First-principles data

We ran LDA on PbCl2F [I4/mmm] (remark: doubtful: the cell and its end members may not have kept one structure) and found that its energy of mixing from PbF3 and PbCl3 in the Fm-3m structure is -10.12 meV/atom.